Calculated properties

Formula & System & Theory & Remark & Formation plus migration energy for long-range diffusion, from the lowest-energy site, charge state +2 [eV] \\
\hline
V_O in a-InGaZnO4 (cooling rate 270 K/ps) & averaged over samples, Fermi level at EC, chemical potential from ½O2 & HSE06 & a learned potential made the glass; not checked against measurements & 3.59 \\